Computed values

We ran HISS on a vacancy–hydrogen defect pair (V_O–H_i) in HfZrO4 in Pc, no. 7 (O site, 1 Hf + 2 Zr neighbours at a mean 2.11 Å, net moment 0 μB at charge +1 and 1 μB at charge 0) (remark: one charge is never the lowest (negative U); such barriers missed their lab check, and real ones can be far lower) and found that its classical barrier for electron capture at charge state +1 (configuration-coordinate diagram) is 0.00 eV and its Marcus electron-capture barrier, q = +1 is 0.00 eV. We ran HISS on ruthenium on the zinc site (Ru_Zn) in ZnO (total spin moment of 4 μB in the +2 charge state and 5 μB in the +1 charge state, with a metastable structure in the +2 charge state) (remark: a lower electronic state was found; one vibration describes it poorly; such barriers missed their lab check, and real ones can be far lower) and found that its classical barrier for electron capture at charge state +2 (configuration-coordinate diagram) is 0.00 eV, its Marcus electron-capture barrier, q = +2 is 0.00 eV, its hole capture barrier Eb (classical, CCD, initial charge state q = +1) is 0.15 eV and its ΔEb for h⁺ capture (Marcus), initial charge state +1 is 0.06 eV. We ran HSE06 on a platinum–selenium defect pair (Pt_Si–Se_Si) in Si (N↑ − N↓ equivalent to 0 μB at q = +2 and 1 μB at q = +1) (remark: from an extrapolated curve; such barriers missed their lab check, and real ones can be far lower) and found that its classical barrier for electron capture at charge state +2 (configuration-coordinate diagram) is 1.05 eV. When phosphorus on the aluminum site (P_Al) in AlN (N↑ − N↓ equivalent to 0 μB at q = +2 and 1 μB at q = +1) is calculated with HSE06 (remark: one charge is never the lowest (negative U); such barriers missed their lab check, and real ones can be far lower), the hole capture barrier Eb (classical, CCD, initial charge state q = +1) is 1.27 eV.